Simulation summary

When Y<sub>8</sub>Pd (P-62m) is calculated with TASK, the density of states within about 0.2 eV of the Fermi level is 1.135 states/eV per atom.